Computed values

| Formula | Case | Functional | Remark | Ga 2p core-level binding energy shift relative to the Ga average in the defect-free film [eV] |
|---|---|---|---|---|
| amorphous Ga-Zn oxide (Ga:Zn = 1:1) | Ga atom (with a share of the trapped electrons; neighbours O at 1.87, 1.93 and 1.97 Å; nearest metal Ga at 2.58 Å; 2.96 Å from the defect) at interstitial H (charge -1; as a hydroxyl; nearest metals Zn at 2.6 Å, Ga at 2.6 Å, Zn at 2.7 Å, Zn at 2.8 Å and Ga at 2.9 Å) | HSE06 ΔSCF on r2SCAN geometries | not checked against measurements; a learned potential made the glass; metals trap two of the electrons; without the cell's charged background, about 0.2 eV higher per unit of positive charge | -0.36 |